Simulation summary

Q: What does r²SCAN give for Ti8NiCu3 intermetallic (#123)?
A: The total magnetic moment per atom is 0.00 μB/atom.

Task: estimate the r2SCAN+rVV10 result for FrScPuSe5 (Cmcm).
Answer: total magnetic moment per atom 0.00 μB/atom

Task: estimate the r2SCAN+U result for PbCu4(AsO4)3 (#2).
Answer: total magnetic moment per atom 0.00 μB/atom

Task: estimate the r²SCAN result for the plutonium platinum indium germanide Pu3PtIn3Ge2 (#189).
Answer: total magnetic moment per atom 1.89 μB/atom

Q: What does r²SCAN give for La4RuSn8 intermetallic (#25)?
A: The total magnetic moment per atom is 0.00 μB/atom.

Task: estimate the r²SCAN result for Sr3Co2Ge7 (Cmmm).
Answer: total magnetic moment per atom 0.00 μB/atom

Q: What does r2SCAN+rVV10 give for the barium palladium phosphide Ba4PdP (#12)?
A: The total magnetic moment per atom is 0.10 μB/atom.

Q: What does r2SCAN+rVV10 give for Ba5H4S2 (#166)?
A: The total magnetic moment per atom is 0.18 μB/atom.